DFT results

[r2SCAN+rVV10] unsupported (111) nanosheet comprising 5 cationic layers of orthorhombic Pca21-HfO2, [001] polar axis, 1×2 in-plane cell, 3 OH⁻ per 90 Å² cell bound to the positive side, each balanced by one H⁺ bound to the negative side (remark: not checked against measurements): average bond distance in metal layer 1 counting from the positively polarised surface = 2.122 Å, average bond distance in metal layer 2 counting from the positively polarised surface = 2.152 Å, average bond distance in metal layer 3 counting from the positively polarised surface = 2.132 Å, average bond distance in metal layer 4 counting from the positively polarised surface = 2.130 Å, average bond distance in metal layer 5 counting from the positively polarised surface = 2.110 Å